Calculated properties

FeCoPt4 [P21/m] | hybrid DFT (HSE06) | calculated band gap: 0.0 eV
MgIn2HfO6 [R-3, No. 148], lattice parameters set to MgLa2HfO6 values | hybrid DFT (HSE06) | calculated band gap: 3.4 eV
CdInN [P4/nmm, No. 129] | revTPSS | calculated band gap: 0.0 eV
MgHg5S2Te4 [P3m1, No. 156], biaxial ε∥ = -1.2%, (0001) plane | DFT (r2SCAN) | calculated band gap: 0.0 eV
HRhS2 [Pmn21, No. 31], biaxial ε∥ = -1.6%, (010) plane | HSE06+D3 | calculated band gap: 1.5 eV
BSe [R-3m], at 1 GPa | DFT (LDA) | calculated band gap: 1.9 eV
SrLi2O2 [I41/amd, No. 141] | evGW@r2SCAN | calculated band gap: 5.7 eV
Ti4PdPtNi2Si4 [Pm, No. 6] | DFT (PBEsol) | calculated band gap: 0.7 eV